First-principles data

Within optB88-vdW on rev-vdW-DF2 geometries, an ordered monolayer of the carboxylic acid C5H10O2 (R-COOH → RCOO* + ½ H2, R = butyl) on pristine Cu(100) (remark: not checked against measurements; a small difference, which magnifies errors) is found to have a grafting energy per additional molecule between grafting densities of 3.94 and 4.51 nm⁻² (negative = favourable) of -1.5 eV and a grafting energy per additional molecule between grafting densities of 4.51 and 5.26 nm⁻² (negative = favourable) of -1.6 eV.